Calculated properties

Compound; Space group; Case; Functional; Remark; Result
a-HfO2/a-In3GaZn2O8 interface with a nearby oxygen vacancy; -; within non-crystalline HfO2, 0.0 Å from interface no. 2; HISS; "one site in one model; one charge is only metastable; includes a wider rearrangement of the stack; a lower structure may be missing; the same calculation in HSE06 missed its lab check"; (+2/0) charge transition level above the VBM of amorphous In3GaZn2O8 3.71 eV
Me-amd* + SiH* formation from SiHN(C(CH3)(NCH3))(CH3)* on a (111)-oriented Ni surface; -; Me-amd: N,N'-dimethylacetamidinate; RPBE//rev-vdW-DF2; -; activation energy (E_a) relative to the adsorbed reactant state 0.21 eV
polar o-phase (Pca21) Hf0.5Zr0.5O2 (111) layer between two grounded Ir (111) contacts; -; 8 cation planes in the ordered alloy film, lattice mismatch taken up by straining the fcc iridium, sharp-interface monodomain model, polarization relative to the cubic fluorite parent; LDA on r2SCAN+rVV10 geometries; the same calculation in HSE06 missed its lab check; "electron barrier height for polarization directed away from the interface 1.80 eV; Φ_n (P pointing toward the interface) 1.92 eV; hole barrier height for polarization directed away from the interface 2.16 eV; hole barrier height for polarization directed toward the interface 2.04 eV"
single Cu adatom on the W(110) surface alloy with 25 at.% Co in the outermost layer; -; -; transition-state theory on PBEsol; "not checked against measurements; the added element's arrangement is assumed"; "hopping rate per path in the easiest direction at 25 °C 800 s⁻¹; hopping rate per path in the easiest direction at 100 °C 65000 s⁻¹; hopping rate per path in the easiest direction at 250 °C 9.7e+06 s⁻¹; hopping rate per path in the easiest direction at 400 °C 1.6e+08 s⁻¹"
Zn substituted at the Ti position in non-crystalline TiN; -; mean of the per-site values; PBEsol on r2SCAN geometries; "not checked against measurements; a learned potential made the glass; some hops end in hardly any well; only 2 sites gave a value; sites were chosen for an easy hop of the host's atom"; "migration energy for exchange with a neighbouring Ti vacancy 0.26 eV; vacancy-hop activation energy relative to Ti self-diffusion (migration barrier difference minus binding energy) -1.30 eV"
amorphous multicomponent oxide with In, Ga and Zn cations in a mole ratio of 2:3:1; -; "In atom (neighbours O at 2.09, 2.11, 2.12, 2.22 and 2.29 Å; nearest metal Ga at 3.13 Å; 5.04 Å from the defect) at an O vacancy holding one H (charge 0; as H on metal; the missing O was bonded to 1 In and 2 Ga; nearest metals Ga at 1.9 Å, In at 1.9 Å, Ga at 2.1 Å, Ga at 3.1 Å and Ga at 3.6 Å)"; HSE06 on r2SCAN geometries; "not checked against measurements; a learned potential made the glass; this method's Ga and In couplings were 30 to 70% too small in two measured radicals; the isotropic part lacks core polarization; this form is never the stable one in HSE06"; "isotropic ¹¹⁵In HFCC 43.3 MHz; smallest-magnitude principal value of the ¹¹⁵In hyperfine tensor 41.8 MHz; principal ¹¹⁵In hyperfine coupling constant of intermediate magnitude 42.2 MHz; largest-magnitude principal value of the ¹¹⁵In hyperfine tensor 45.8 MHz"
reaction Rh(acac)(CO)2(g) + 3 NH3(g) → Rh(s) + 3 HCN(g) + 4 CO(g) + 13/2 H2(g); -; acac: acetylacetonate; ωB97M-V with measured sublimation enthalpies; this method missed its lab check; ΔH_r at 298 K 7.78 eV
silicon-containing Σ = 3 (112)[1-10] symmetrical tilt boundary in face-centred cubic Al; -; substitutional at Al site, 2.56 solute atoms/nm²; PBEsol + Landauer transport; "the same calculation in r2SCAN missed its lab check on pure metals' clean boundaries; the solute changed the boundary's structure; may not be converged"; "excess specific resistance relative to the clean boundary -0.015 fΩ m²; ASR (area-specific resistance) 0.281 fΩ m²; 1 − T̄ (T̄ = mean electron transmission probability) 29.6 %; G/A (Landauer) 1.053 ×10¹⁵ S/m²"
near-interface Si dangling bond with three O neighbours in SiO2 on the polar 4H-SiC surfaces; -; 4.6 Å into the amorphous SiO2 from interface 1, the Si face, (0001), of 4H-SiC against SiO2, total charge 0, reaction: Si-F + H2O → Si-OH + HF; r2SCAN+rVV10; "one path at one site in one model; not checked against measurements"; "initial-state energy relative to the isolated neutral passivated site and gas-phase H2O -0.48 eV; final-state energy E_FS measured from the neutral passivated site and gas-phase H2O at infinite separation -0.06 eV"
clean NiAl(110) slab; -; "C atom (in C4F4; bonded to 2 F and C) of reacted hexafluorobutadiene (split into 2 × F (on Al) and C4F4 (on Al and Ni)), surface coverage 1.08 nm⁻²"; r2SCAN on r2SCAN+rVV10 geometries; other products may be lower; "Bader charge on C in the ground state 1.06 e; q_Bader(C) with the core hole (hole charge included) 0.24 e; change in adsorbate Bader electron population from the ground state to the core-hole state (overestimates electron transfer) 0.86"
gaseous pentaethoxotantalum (Ta(OEt)5); -; "C atom (bonded to 2 H, O and C; one of 5 alike), gas phase, single molecule"; r2SCAN+rVV10; -; "bonded C–H distance 1.10 Å; bonded C–O distance 1.40 Å; bond distance R(C–C) 1.52 Å"
silicon nitride wet-etch step in which water, aided by H3PO4, cleaves the Si-N bond of the model cluster Si(NH2)2(OH)-NHSiH3 in aqueous solution; -; 1 M etchant, 3 more waters treated explicitly, associative channel; PBE0-D3(BJ)/SMD//B3LYP-D4; this method missed its lab check; "Gibbs energy of the eighth transition state relative to the separated reactants (Si-N breaks, 25 °C) -21.0 kJ/mol; G_rel of the product complex (25 °C, reference: infinitely separated reactants) -53.1 kJ mol⁻¹"
non-crystalline Si3N4 with 4.3 surface NH2 and 4.3 surface NH per square nanometer; -; full inhibitor layer of trichloro(propyl)silane (bound by Si(nPr)Cl3 + H* → SiC3H7Cl2* + HCl), A = 1.16 nm², θ = 2.6 molecules nm⁻²; r2SCAN+rVV10; "this method missed its lab check on layers' densities and losses; one patch of a glass that a learned potential made; sensitive to the site; the slab has a lower form"; "mean ΔE_r per molecule -0.23 eV; reaction energy of putting back the most weakly held molecule -0.04 eV"
hexagonal La2O3; P-3m1; N on O's site next to a vacancy of O, in its lowest form at each charge; HSE; not checked against measurements; defect relaxation volume for q = 0 6.6 Å³
TiB2 (titanium boride); P6/mmm; H at a vacancy trap on the Ti sublattice, H in 1-fold B coordination; r²SCAN; -; "d_min(H-B) 1.38 Å; H distance to the closest unrelaxed B site (occupied sites only) 1.42 Å; distance from H to the nearest Ti vacancy 1.5 Å"
InGaZnO4 (R3m) with Ta on 25% of the Ga sites (3.1×10²¹ cm⁻³); -; crystal with Ga and Zn in separate layers, periodic array of neutral dopants, at the undoped r2SCAN lattice, no spin-orbit coupling; r²SCAN; "not checked against measurements; dopant states pin the Fermi level, so the carrier count is an estimate"; "mean energy of the lowest majority-spin Ta d level in the conduction band (above the valence band edge) 4.13 eV; bottom of the lowest majority-spin Ta d level in the conduction band (above the valence band edge) 3.89 eV; top of the lowest majority-spin Ta d level in the conduction band (above the valence band edge) 4.28 eV; occupancy f of the lowest Ta-d level in the CB (majority spin) 45 %; share on Ta of the lowest majority-spin Ta d level in the conduction band 65 %"
unpassivated, adsorbate-free Ge(001) surface, 2×1; -; reaction GeH4(g) → GeH3* + H* (dissociative adsorption) at the two atoms of one dimer (bare Ge and bare Ge), in-plane supercell area 2.56 nm²; HSE06-D3(BJ)//r2SCAN+rVV10; not checked against measurements; "adsorption energy before reaction (negative if bound) -0.50 eV; E(product) − E(separated reactants) -1.69 eV"
gas-phase dissociation isoprene → CH3C(CH2)CHCH + H; -; parent molecule: 2-methyl-1,3-butadiene; CCSD(T)//ωB97X-D3(BJ); not checked against measurements; dissociation energy at 0 K 4.73 eV
gaseous ZnMe(hmds)⁺; -; doublet, cation of: (bis(trimethylsilyl)amido)(methyl)zinc; ωB97X-D3(BJ); -; "Hirshfeld charge of the zinc atom 0.59 e; Hirshfeld charge of the methyl ligand -0.12 e; Hirshfeld charge on the bis(trimethylsilyl)amido ligand 0.53 e; Hirshfeld spin density on Zn 0.04; Hirshfeld spin on the Me ligand 0.00; Hirshfeld spin population on the bis(trimethylsilyl)amido ligand 0.96"
gaseous 4-methylamino-3-penten-2-one (Hacnac); -; "O atom (bonded to C; accepting an H bond from N), isolated molecule"; r2SCAN ΔSCF on r2SCAN+rVV10 geometries; -; "O 1s XPS binding energy on the vacuum scale with single-line experimental calibration 536.06 eV; XPS chemical shift of O 1s vs. O bonded to 2 H in H2O(g) -3.84 eV; initial-state part of BE(O 1s) − BE(1s of O bonded to 2 H in H2O gas) -1.38 eV; core-hole screening part of the O 1s CLS relative to O coordinated to 2 H in an isolated H2O molecule -2.46 eV"
amorphous In-Zn oxide (In:Zn = 5:1); -; In atom (bonded to 6 O at 2.13 to 2.39 Å), defect-free, quenched sample 2; HSE06 on r2SCAN geometries; "such values missed their lab check, which had only other elements; a learned potential made the glass"; ¹¹⁵In quadrupolar coupling constant C_Q 238 MHz
amorphous multicomponent oxide with In, Ga and Zn cations in a mole ratio of 2:1:1; -; "O atom (bonded to 2 In and 1 Zn; to 3 In and 1 Zn without the defect; 2.42 Å from the defect) at an O vacancy (charge 0; the missing O was bonded to 4 In; nearest metals In at 1.9 Å, In at 2.2 Å, In at 2.6 Å, In at 2.7 Å and Zn at 3.2 Å)"; r²SCAN; "such values missed their lab check; a learned potential made the glass"; "nuclear quadrupole coupling constant C_Q of ¹⁷O 3.75 MHz; η_Q 0.49"
sphalerite ZnSe; -; Ag dopant on a Zn site (Ag_Zn), chemical potentials referenced to the elemental phases; r2SCAN with HSE06 band edges; not checked against measurements; "defect formation energy with E_F halfway between the VBM and CBM 1.80 eV; stable charge state q at midgap E_F -1 e"
zinc-blende AlP; F-43m; interstitial Ta; r2SCAN with HSE06 band edges; a lower state may be missing; lowest charge state that is stable 0.00 e
H2S on the chlorinated rutile TiO2(110) surface carrying 2.6 terminal and 2.6 bridging Cl atoms per nm²; -; not dissociated, surface concentration 0.87E14 cm-2; r2SCAN+rVV10; -; "distortion energy of the surface on adsorption 0.22 eV; adsorbate deformation energy 0.00 eV; interaction energy between the distorted adsorbate and distorted surface -1.14 eV; adsorption energy contribution from nonlocal vdW correlation -0.25 eV; ΔZPVE upon adsorption 0.08 eV; highest harmonic vibrational frequency of the adsorbate 2620 cm^-1"
glassy InGaZnO4; -; "Ga atom (neighbours O at 1.87, 1.89, 2.05 and 2.12 Å; H at 1.56 Å; nearest metal Zn at 2.89 Å; 1.56 Å from the defect) at an O vacancy holding one H (charge -1; as H on metal; the missing O was bonded to 1 In and 3 Ga; nearest metals Ga at 2.0 Å, Ga at 2.2 Å, Ga at 2.5 Å, In at 2.5 Å and In at 2.9 Å)"; HSE06 ΔSCF on r2SCAN geometries; "not checked against measurements; a learned potential made the glass; metals trap two of the electrons, and in HSE06 such forms are almost never as stable as charge +1; without the cell's charged background, about 0.2 eV higher per unit of positive charge"; Ga 2p chemical shift in binding energy, referenced to the average of all Ga sites in the defect-free film -0.40 eV
gaseous SiH4⁺; -; doublet, rearranged, cation of: silane; ωB97X-D3(BJ); -; "zero-point energy correction 0.789 eV; lowest harmonic frequency 277 cm^-1; largest harmonic wavenumber 3786 cm^-1"
polar o-phase (Pca21) ZrO2 (111) film with 3 layers of metal ions and vacuum on both sides; -; polar c axis, 4 O replaced with F (2 F per O) on each face of a 46 Å² surface cell; r2SCAN+rVV10; "not checked against measurements; it may have no barrier to the lower form; only metastable"; "fraction of the bulk polar displacement present at the slab centre, along the bulk polar direction 73 %; magnitude of the in-plane cation–anion polar displacement at the film center 0.185 Å; out-of-plane cation displacement relative to the anions at the slab centre (towards the positive face) 0.117 Å"
Hf single atom on pristine 2D hexagonal bilayer SiO2, free-standing; -; -; rev-vdW-DF2 on r2SCAN+rVV10 geometries; "the same calculation in r2SCAN+rVV10 missed its lab check; a lower state that displaces an atom of the sheet isn't counted"; depth of the deepest binding site below the free-atom energy (positive if bound) 1.95 eV
parallel two-layer InSe with the top layer sliding from BccB to CaaC over an AbbA bottom layer; -; site letters run upward through the stack, cations lowercase and anions uppercase; optB86b-vdW; "the same calculation in r2SCAN+rVV10 missed its lab check; sensitive to the choice of valence shells"; width of a shear domain wall in the Frenkel–Kontorova model 3.36 nm
amorphous multicomponent oxide with In, Ga and Zn cations in a mole ratio of 3:1:2; -; "Ga atom (neighbours O at 1.87, 1.88, 1.91 and 2.08 Å; H at 1.77 Å; nearest metal In at 3.11 Å; 1.77 Å from the defect) at interstitial H (charge -1; as H on metal; nearest metals Ga at 1.8 Å, In at 1.8 Å, Zn at 2.9 Å, In at 3.0 Å and In at 3.3 Å)"; r²SCAN; "not checked against measurements; a learned potential made the glass; usually not the lowest form at this charge; without the cell's charged background, about 0.2 eV higher per unit of positive charge; with the core hole its sign may differ"; "initial-state Ga 1s core-level shift (CLS) from the mean Ga binding energy in the defect-free film 0.36 eV; initial-state Ga 1s core-level binding energy shift relative to the same atom in the defect-free structure 0.02 eV"
reaction Ti(N(CH3)2)2(Cp)* → Ti(N(CH3)2)2* + (Cp)* on Si-terminated C54-TiSi2(111); -; -; harmonic transition-state theory on RPBE//rev-vdW-DF2; "the surface itself rearranges; the barrier may be too low, as DFT didn't follow the whole path; DFT didn't follow the whole path"; log10(k_rev/s⁻¹) at 300 °C, per site at unit coverages 2.3